Calculated properties

According to PBEsol on r2SCAN+rVV10 geometries, anatase-type TiO2 (film orientation: (101), biaxial strain: -1%, space group: C2/m, axes: ideal anatase cell) (remark: this method missed its lab check) has an optical permittivity along a of 6.77, an optical permittivity along b of 6.97 and an optical permittivity along c of 6.25.

At the LDA level, rutile TiO2 with 1 Ti replaced by Si in a supercell of 8 formula units ((001)-oriented film under 0% epitaxial strain, C2/m symmetry, axes of the ideal rutile cell, a ≤ b) (remark: the same calculation in PBEsol on the r2SCAN+rVV10 structure missed its lab check) shows an optical permittivity along a of 6.79, an optical permittivity along b of 6.79 and an optical permittivity along c of 8.08.

At the PBEsol level, perovskite-phase LaLuO3 (coherently strained (001) film, biaxial ε_∥ = -1%, P21/m symmetry, referred to pseudocubic axes with b ≥ a) (remark: the same calculation in PBEsol on the r2SCAN+rVV10 structure missed its lab check) shows an optical permittivity along a of 4.72, an optical permittivity along b of 4.51 and an optical permittivity along c of 4.74.

According to LDA, a (101)-oriented TiO2/SiO2 superlattice in the rutile structure (alternating 2 and 2 cation planes, zero stress, space group P21/c, ideal rutile axes) (remark: the same calculation in PBEsol on the r2SCAN+rVV10 structure missed its lab check) has an optical permittivity along a of 5.24, an optical permittivity along b of 5.44 and an optical permittivity along c of 5.77.

At the PBEsol level, (In, Sb) co-doped rutile TiO2 with 2 In and 2 Sb on Ti sites in 8 formula units (stress-free Cm structure, most stable atomic arrangement found, ideal rutile cell setting (a ≤ b)) (remark: the same calculation in PBEsol on the r2SCAN+rVV10 structure missed its lab check) shows an optical permittivity along a of 5.41, an optical permittivity along b of 5.41 and an optical permittivity along c of 6.31.

At the PBEsol level, the 8-formula-unit perovskite SrTiO3 cell containing 1 Sc and 1 Nb in place of Ti atoms (lowest-energy config. found, stress = 0, SG P1, pseudocubic a ≤ b ≤ c) (remark: the same calculation in PBEsol on the r2SCAN+rVV10 structure missed its lab check; functionals give different space groups) shows an optical permittivity along a of 5.84, an optical permittivity along b of 5.82 and an optical permittivity along c of 5.64.

According to PBEsol on r2SCAN+rVV10 geometries, CaTiO3 perovskite (1 Ti_Ca + 1 Ca vacancy per 8 f.u.) (lowest arrangement found, stress-free, space group Pmm2, pseudocubic axes a ≤ b ≤ c) (remark: this method missed its lab check) has an optical permittivity along a of 6.28, an optical permittivity along b of 6.25 and an optical permittivity along c of 5.55.

According to PBEsol on r2SCAN+rVV10 geometries, perovskite PbTiO3 ((001) film at -2% biaxial strain, space group P4mm, pseudocubic axes a ≤ b) (remark: this method missed its lab check) has an optical permittivity along a of 7.41, an optical permittivity along b of 7.41 and an optical permittivity along c of 6.86.